First-principles data

amorphous Si3N4 film surface with NH2 and NH site densities of 4.3 and 4.3 nm⁻², respectively, reaction N-H* + HfCp(OMe)3 → N-Hf(C5H5)(OMe)2* + MeOH (HfCp(OMe)3 = (cyclopentadienyl)trimethoxohafnium) at a full inhibitor layer of acetylacetone (enol) (bound by Hacac + NH2* → C5H7O2* + NH3; 3.4 per nm²), in-plane cell area 1.16 nm² by r²SCAN+rVV10 (remark: not checked against measurements; from a constrained structure, not a true saddle; its edge-sharing tetrahedra may be unusually reactive; one patch of a glass that a learned potential made; the slab has a lower form) -> ETS − E(separated reactants) 3.57 eV, activation energy from the adsorbed state 4.44 eV, ΔETS, inhibited minus uninhibited surface, each at its best site 4.19 eV
a-Al2O3 (7.2 OH/nm²), reaction O-H* + Mo(MeCp)(CO)2(NO) → O-Mo(CO)2(NO)* + MeCpH (Mo(MeCp)(CO)2(NO) = dicarbonyl(methylcyclopentadienyl)(nitrosyl)molybdenum) at a full inhibitor layer of (dimethylamino)trimethylsilane (bound by SiMe3(NMe2) + H* → SiC3H9* + C2H7N; 2.7 per nm²), in-plane cell area 1.11 nm² by ωB97M-V//r²SCAN+rVV10 (remark: not checked against measurements; from a constrained structure, not a true saddle; one patch of a glass that a learned potential made; the slab has a lower form) -> ETS − E(separated reactants) 1.73 eV, activation energy from the adsorbed state 2.59 eV, ΔETS, inhibited minus uninhibited surface, each at its best site 1.12 eV
a-HfO2 (6.7 OH/nm²), reaction O-H* + HfI4 → O-HfI3* + HI at a full inhibitor layer of bis(dimethylamino)dimethylsilane (bound by SiMe2(NMe2)2 + H* → SiC4H12N* + C2H7N; 1.7 per nm²), less one molecule per cell,, in-plane cell area 1.19 nm² by optB88-vdW//r²SCAN+rVV10 (remark: not checked against measurements; from a constrained structure, not a true saddle; one patch of a glass that a learned potential made; the top may be a constrained point on the way into the layer) -> ETS − E(separated reactants) -1.08 eV, ΔETS, inhibited minus uninhibited surface, each at its best site 0.89 eV
bare Ru(0001), reaction Hf(NMe2)4 → Hf(NMe2)3* + NMe2* (Hf(NMe2)4 = tetrakis(dimethylamido)hafnium) at a full inhibitor layer of CF3COOH (bound by CF3COOH → C2O2F3* + ½ H2; 6.3 per nm²), less one molecule per cell,, 1.57 nm² cell by optB88-vdW//r²SCAN+rVV10 (remark: not checked against measurements; the inhibitors move aside, over an unknown barrier) -> ETS − E(separated reactants) 1.01 eV, ΔETS, inhibited minus uninhibited surface, each at its best site 3.57 eV, adsorbed-product state energy with respect to the isolated reactants -0.70 eV
bare W(110), reaction AlMe3 → AlMe2* + Me* (AlMe3 = trimethylaluminium) at a full inhibitor layer of bis(dimethylamino)dimethylsilane (bound by SiMe2(NMe2)2 → SiC4H12N* + C2H6N*; 1.3 per nm²), 1.48 nm² cell by rev-vdW-DF2//r²SCAN+rVV10 (remark: not checked against measurements; the top may be a constrained point on the way into the layer) -> ETS − E(separated reactants) 0.03 eV
a-SiO2 (4.1 OH/nm²), reaction O-[C4H12NSi]* + Hf(MeCp)2Me2 → O-Hf(MeCp)2Me* + [C4H12NSi]Me (Hf(MeCp)2Me2 = dimethylbis(methylcyclopentadienyl)hafnium) at a full inhibitor layer of bis(dimethylamino)dimethylsilane (bound by SiMe2(NMe2)2 + H* → SiC4H12N* + C2H7N; 2.1 per nm²), in-plane cell area 1.45 nm² by r²SCAN+rVV10 (remark: not checked against measurements; a higher saddle may lie on the way; from a constrained structure, not a true saddle; one patch of a glass that a learned potential made; the slab has a lower form) -> ETS − E(separated reactants) 1.86 eV, activation energy from the adsorbed state 2.74 eV
bare Mo(110), reaction [O]* + MoO2Cl2 → Cl* + [O]MoO2Cl* at a full inhibitor layer of acetic acid (bound by AcOH → C2H3O* + O* + ½ H2; 3.9 per nm²), 1.54 nm² cell by optB88-vdW//r²SCAN+rVV10 (remark: not checked against measurements; an unconfirmed saddle) -> ETS − E(separated reactants) -0.61 eV, activation energy from the adsorbed state 1.28 eV